Computed values

Pb2CdOsO6 [No. 14] was studied in r2SCAN, where its average QTAIM atomic volume of Pb equals 19.4 Å^3, its average QTAIM atomic volume of Cd equals 13.8 Å^3, its average QTAIM atomic volume of Os equals 10.1 Å^3 and its average QTAIM atomic volume of O equals 12.4 Å^3. LaAgZn [No. 62] was studied in r2SCAN, where its average QTAIM atomic volume of La equals 23.9 Å^3, its average QTAIM atomic volume of Ag equals 25.5 Å^3 and its average QTAIM atomic volume of Zn equals 20.4 Å^3. Y5Si4 [No. 14] was studied in r2SCAN, where its average QTAIM atomic volume of Y equals 17.2 Å^3 and its average QTAIM atomic volume of Si equals 31.2 Å^3. Within r²SCAN+rVV10, SrSnOTe [Pnma] is found to have an average QTAIM atomic volume of Sr of 18.7 Å^3, an average QTAIM atomic volume of Sn of 26.0 Å^3, an average QTAIM atomic volume of O of 16.0 Å^3 and an average QTAIM atomic volume of Te of 42.6 Å^3. Within r2SCAN, NiTi2S4 [C2/m] is found to have an average QTAIM atomic volume of Ni of 10.2 Å^3, an average QTAIM atomic volume of Ti of 9.0 Å^3 and an average QTAIM atomic volume of S of 21.4 Å^3. Within r2SCAN, MoCrSi4 [No. 12] is found to have an average QTAIM atomic volume of Mo of 14.1 Å^3, an average QTAIM atomic volume of Cr of 10.3 Å^3 and an average QTAIM atomic volume of Si of 12.7 Å^3. Ba2Pt2In [No. 71] was studied in r2SCAN, where its average QTAIM atomic volume of Ba equals 27.1 Å^3, its average QTAIM atomic volume of Pt equals 28.9 Å^3 and its average QTAIM atomic volume of In equals 26.9 Å^3. Within r2SCAN, RhGa6 [No. 15] is found to have an average QTAIM atomic volume of Rh of 18.7 Å^3 and an average QTAIM atomic volume of Ga of 15.9 Å^3. Within r2SCAN, Bi6MgO7(PO4)2 [No. 5] is found to have an average QTAIM atomic volume of Bi of 19.2 Å^3, an average QTAIM atomic volume of Mg of 4.9 Å^3, an average QTAIM atomic volume of P of 2.9 Å^3 and an average QTAIM atomic volume of O of 14.7 Å^3. Rb2AuF4 [No. 123] was studied in r2SCAN, where its average QTAIM atomic volume of Rb equals 24.8 Å^3, its average QTAIM atomic volume of Au equals 21.1 Å^3 and its average QTAIM atomic volume of F equals 16.3 Å^3. Within r²SCAN+rVV10, La2Pt2Bi [P4/mbm] is found to have an average QTAIM atomic volume of La of 20.9 Å^3, an average QTAIM atomic volume of Pt of 26.1 Å^3 and an average QTAIM atomic volume of Bi of 31.6 Å^3. Sr2Cu3Au [No. 69] was studied in r2SCAN, where its average QTAIM atomic volume of Sr equals 19.5 Å^3, its average QTAIM atomic volume of Cu equals 22.3 Å^3 and its average QTAIM atomic volume of Au equals 31.5 Å^3. Within r2SCAN, MgCdS2 [No. 123] is found to have an average QTAIM atomic volume of Mg of 6.1 Å^3, an average QTAIM atomic volume of Cd of 15.6 Å^3 and an average QTAIM atomic volume of S of 27.4 Å^3. BaNi5Sb2 [No. 71] was studied in r2SCAN, where its average QTAIM atomic volume of Ba equals 23.3 Å^3, its average QTAIM atomic volume of Ni equals 14.1 Å^3 and its average QTAIM atomic volume of Sb equals 22.5 Å^3. NH4In(HPO3)2 [No. 186] was studied in r²SCAN+rVV10, where its average QTAIM atomic volume of N equals 15.4 Å^3, its average QTAIM atomic volume of H equals 4.7 Å^3, its average QTAIM atomic volume of In equals 11.0 Å^3, its average QTAIM atomic volume of P equals 3.7 Å^3 and its average QTAIM atomic volume of O equals 16.4 Å^3. CaPt6Ga4 [No. 187] was studied in r2SCAN, where its average QTAIM atomic volume of Ca equals 13.1 Å^3, its average QTAIM atomic volume of Pt equals 20.2 Å^3 and its average QTAIM atomic volume of Ga equals 11.6 Å^3.